DFT results

Formula, Symmetry, Functional, Remark, Result
Nd2(C2O4)3·6H2O, P-1, r²SCAN+rVV10, 4f levels left out, calculated direct gap Eg^dir 3.72 eV
Na3PaI2Cl6, C2/m, HSE06, -, calculated direct gap Eg^dir 2.19 eV; calculated band gap with SOC 1.75 eV; calculated lowest direct bandgap including spin-orbit interaction 1.75 eV
Ga2SeO6, P42/mnm, HSE06, -, calculated direct gap Eg^dir 2.35 eV; calculated band gap with SOC 2.35 eV
Mn2TeS6, C2/m, r²SCAN+rVV10, -, calculated direct gap Eg^dir 0.55 eV; calculated band gap with SOC 0.21 eV
SrPtP2O7, Imma, r²SCAN, -, calculated direct gap Eg^dir 0.98 eV; calculated band gap with SOC 0.99 eV
Tl3SmAc2Se6, C2/m, HSE06, 4f levels left out, calculated direct gap Eg^dir 2.35 eV; calculated band gap with SOC 2.11 eV; calculated lowest direct bandgap including spin-orbit interaction 2.21 eV
Tl2HgNpI6, R3, r²SCAN+U, -, calculated direct gap Eg^dir 1.13 eV; calculated band gap with SOC 0.99 eV
H5IO6, P21/c, HSE06, -, calculated direct gap Eg^dir 4.75 eV; calculated band gap with SOC 4.69 eV; calculated lowest direct bandgap including spin-orbit interaction 4.76 eV
CsRb4F5, C2/m, HSE06, -, calculated direct gap Eg^dir 7.67 eV; calculated band gap with SOC 7.49 eV
Ba3SrBe2O6, P-3m1, r²SCAN, -, calculated direct gap Eg^dir 2.79 eV
Zn2HfO4, C2/m, HSE06, -, calculated direct gap Eg^dir 4.56 eV; calculated band gap with SOC 4.55 eV; calculated lowest direct bandgap including spin-orbit interaction 4.55 eV
CsYZnCl6, P312, HSE06, -, calculated direct gap Eg^dir 5.85 eV; calculated band gap with SOC 5.82 eV
RbPbNbSe4, P21/m, r²SCAN+rVV10, -, calculated direct gap Eg^dir 2.01 eV; calculated band gap with SOC 1.84 eV
CeI2F, P63/mmc, HSE06, -, calculated direct gap Eg^dir 3.57 eV
KBaUS4, I4mm, r²SCAN+rVV10, -, calculated direct gap Eg^dir 1.14 eV; calculated band gap with SOC 0.76 eV
Ra3Y2Cu2PtO10, C2/m, HSE06, -, calculated direct gap Eg^dir 3.41 eV; calculated band gap with SOC 3.30 eV
Rb3La3USe8, R-3m, HSE06, -, calculated direct gap Eg^dir 2.74 eV
CaBiGaO4, Cmcm, HSE06, -, calculated direct gap Eg^dir 3.36 eV; calculated band gap with SOC 2.34 eV; calculated lowest direct bandgap including spin-orbit interaction 2.82 eV
IrV3O9, C2/c, r²SCAN+U, -, calculated direct gap Eg^dir 0.86 eV; calculated band gap with SOC 0.72 eV; calculated lowest direct bandgap including spin-orbit interaction 0.76 eV
C8H11Cl2CuN2, P-1, HSE06, -, calculated direct gap Eg^dir 3.49 eV; calculated band gap with SOC 3.44 eV
BiCuSe2, Pnma, HSE06, -, calculated direct gap Eg^dir 1.22 eV; calculated band gap with SOC 0.76 eV; calculated lowest direct bandgap including spin-orbit interaction 0.91 eV
ferrous fluoborate, C2/m, GW (G0W0 from r²SCAN), -, calculated direct gap Eg^dir 6.89 eV; calculated band gap with SOC 6.89 eV; Z(VBM) 0.79; renormalisation factor Z at the conduction-band minimum 0.78
Na3TeO3F3, R3, HSE06, -, calculated direct gap Eg^dir 4.59 eV; calculated band gap with SOC 4.56 eV; calculated lowest direct bandgap including spin-orbit interaction 4.58 eV
Sr2LuSbO6, C2/m, HSE06, -, calculated direct gap Eg^dir 5.64 eV; calculated band gap with SOC 5.48 eV; calculated lowest direct bandgap including spin-orbit interaction 5.64 eV